{"compound": "CsNaSnSeS", "space_group": "Pnma", "method": "r²SCAN+rVV10", "density ρ [g cm⁻³]": 3.95, "decomposition energy ΔE_d (compound minus competing phases) [meV per atom]": 34, "atomization energy per atom [eV per atom]": 3.30}
{"compound": "Ba4MnO5", "space_group": "Immm", "method": "r²SCAN+U", "remark": "the magnetic order is undecided", "net magnetic moment μ [μB/atom]": 0.36}
{"compound": "Li5Ca3MnN6", "space_group": "P31m", "method": "r2SCAN", "net magnetic moment μ [μB/atom]": 0.00}
{"compound": "Ba5Pt2Bi", "space_group": "I4/mcm", "method": "r2SCAN", "formation enthalpy [eV per atom]": -0.85}
{"compound": "V2ReOs2Al", "space_group": "P-3m1", "method": "r2SCAN", "compression modulus [GPa]": 294}
{"compound": "InAlTe3", "space_group": "Cc", "method": "r²SCAN+rVV10", "formation enthalpy [eV per atom]": -0.47}
{"compound": "Zn2AlCr3Te8", "space_group": "R-3m", "method": "r2SCAN", "magnetisation μ_0M computed with the r²SCAN functional [T]": 0.00}
{"compound": "LiFeSe4O10", "space_group": "Pnc2", "method": "r²SCAN+U", "density ρ [g cm⁻³]": 4.24, "decomposition energy ΔE_d (compound minus competing phases) [meV per atom]": 3}
{"compound": "Cs2Pt", "space_group": "P6_3/mmc", "method": "PBE", "cell volume per atom [Å³/atom]": 40.3}
{"compound": "Ho3InO6", "space_group": "R3", "method": "HSE06", "remark": "4f levels left out", "calculated energy gap [eV]": 5.10}
{"compound": "Cs3Rb3Au2(N3)4", "space_group": "P2/m", "method": "r²SCAN+rVV10", "net magnetic moment μ [μB/atom]": 0.00}
{"compound": "CaHfS2", "space_group": "P6_3/mmc", "method": "r2SCAN", "formation enthalpy [eV per atom]": -1.91}
{"compound": "B2 KI", "method": "r²SCAN+rVV10", "calculated energy gap [eV]": 4.07, "experimental value": "KI (Fm-3m): band gap = 6.34 eV"}
{"compound": "BaPdGe3", "space_group": "I4mm", "method": "r2SCAN", "cell volume per atom [Å³/atom]": 21.8}
{"compound": "Cs3La2Bi3", "space_group": "Pmmn", "method": "r²SCAN+rVV10", "cell volume per atom [Å³/atom]": 49.1}
{"compound": "Cs2NaFe2S4", "space_group": "C2", "method": "r2SCAN", "calculated E_g (direct) [eV]": 1.44}
{"compound": "DyPt2In", "space_group": "Fm-3m", "method": "PBE", "compression modulus [GPa]": 123}
{"compound": "Hf3Ga11", "space_group": "P4/mmm", "method": "PBE", "decomposition energy ΔE_d (compound minus competing phases) [meV per atom]": 23}
{"compound": "NiICl", "space_group": "I4/m", "method": "PBEsol", "bandwidth W of the frontier d manifold [eV]": 1.15, "largest transfer integral within the frontier d-band manifold [eV]": 0.161, "dimension of the network formed by the dominant hoppings t_ij": 1, "on-site energy spread within the frontier d manifold [eV]": 0.01}
{"compound": "Ce2Rh2In", "space_group": "P4/mbm", "method": "r2SCAN", "modulus of elasticity in shear [GPa]": 29.1, "elastic modulus (E) [GPa]": 79}
{"compound": "K2PdAs2", "space_group": "Cmcm", "method": "r2SCAN", "formation enthalpy [eV per atom]": -0.44}
{"compound": "Pb2HgF6", "space_group": "P-62m", "method": "HSE06", "calculated energy gap [eV]": 3.72}
{"compound": "CeNb2O6", "space_group": "Pmma", "method": "r²SCAN+U", "formation enthalpy [eV per atom]": -3.27}
{"compound": "Li3FeSe2I2", "space_group": "P-4m2", "method": "r²SCAN+rVV10", "net magnetic moment μ [μB/atom]": 0.00}